La8Ga2Al in Immm / DFT (r2SCAN) / resistivity times mean free path along worst axis: 23.7 ×10⁻¹⁶ Ω m²
YScIr in C2/m, No. 12 / DFT (r2SCAN) / resistivity times mean free path along worst axis: 24.9 ×10⁻¹⁶ Ω m²
Rh<sub>5</sub>Zn<sub>4</sub>Sn in P4/mmm, No. 123 / DFT (r2SCAN) / resistivity times mean free path along worst axis: 24.9 ×10⁻¹⁶ Ω m²
Ca5Zn4 in P21/c / DFT (r2SCAN) / resistivity times mean free path along worst axis: 24.8 ×10⁻¹⁶ Ω m²
Hf<sub>4</sub>Pd<sub>15</sub>Al in P4/mmm, No. 123 / DFT (r2SCAN) / resistivity times mean free path along worst axis: 93.6 ×10⁻¹⁶ Ω m²
MgPtAu in Cmcm / DFT (r2SCAN) / resistivity times mean free path along worst axis: 14.9 ×10⁻¹⁶ Ω m²
VAgGa in P2<sub>1</sub>/m, No. 11 / DFT (r2SCAN) / resistivity times mean free path along worst axis: 98.5 ×10⁻¹⁶ Ω m²
La<sub>3</sub>Cu<sub>4</sub> in Cmcm, No. 63 / DFT (r2SCAN) / resistivity times mean free path along worst axis: 19.2 ×10⁻¹⁶ Ω m²
VNiPt in Pmmn / DFT (r2SCAN) / resistivity times mean free path along worst axis: 53.3 ×10⁻¹⁶ Ω m²
Y<sub>6</sub>Ge<sub>2</sub>PS<sub>3</sub> in C2/m, No. 12 / DFT (r2SCAN) / resistivity times mean free path along worst axis: 40.3 ×10⁻¹⁶ Ω m²
Zr4TiSiSb2 in I4/mcm / DFT (r2SCAN) / resistivity times mean free path along worst axis: 35.0 ×10⁻¹⁶ Ω m²
Y<sub>3</sub>Mg<sub>3</sub>RhPd<sub>2</sub> in P-62m, No. 189 / DFT (r2SCAN) / resistivity times mean free path along worst axis: 29.9 ×10⁻¹⁶ Ω m²
Sr2NiIr3As4 in P-4m2 / DFT (r2SCAN) / resistivity times mean free path along worst axis: 44.5 ×10⁻¹⁶ Ω m²
Sc<sub>2</sub>NiPt in Amm2, No. 38 / DFT (r2SCAN) / resistivity times mean free path along worst axis: 21.0 ×10⁻¹⁶ Ω m²
Sr<sub>3</sub>Ag<sub>4</sub>Zn<sub>4</sub> in Immm, No. 71 / DFT (r2SCAN) / resistivity times mean free path along worst axis: 18.4 ×10⁻¹⁶ Ω m²
Sr2Au5Sn2 in C2/m / DFT (r2SCAN) / resistivity times mean free path along worst axis: 26.6 ×10⁻¹⁶ Ω m²
Fe<sub>5</sub>Ni<sub>4</sub> in I4/mmm, No. 139 / DFT (r2SCAN) / resistivity times mean free path along worst axis: 10.9 ×10⁻¹⁶ Ω m² / spin polarisation of current: 71 %
SrFeCoGe<sub>2</sub> in I-4m2, No. 119 / DFT (r2SCAN) / resistivity times mean free path along worst axis: 39.7 ×10⁻¹⁶ Ω m²
AgAl<sub>2</sub>Se<sub>4</sub> in I-4, No. 82 / r2SCAN+rVV10 / resistivity times mean free path along worst axis: 84.4 ×10⁻¹⁶ Ω m² / spin polarisation of current: -56 %
Y3Rh in Cmcm / DFT (r2SCAN) / resistivity times mean free path along worst axis: 34.3 ×10⁻¹⁶ Ω m² / spin polarisation of current: 9 %
Ti<sub>4</sub>AsSe<sub>5</sub> in C2/m, No. 12 / DFT (r2SCAN) / resistivity times mean free path along worst axis: 56.7 ×10⁻¹⁶ Ω m²
Ca<sub>8</sub>PdGa<sub>2</sub> in C2/m, No. 12 / DFT (r2SCAN) / resistivity times mean free path along worst axis: 40.5 ×10⁻¹⁶ Ω m²
Ba<sub>2</sub>AlBiAs in P2<sub>1</sub>/m, No. 11 / r2SCAN+rVV10 / resistivity times mean free path along worst axis: 313 ×10⁻¹⁶ Ω m²
Mg6IrZn12 in R-3 / DFT (r2SCAN) / resistivity times mean free path along worst axis: 18.8 ×10⁻¹⁶ Ω m²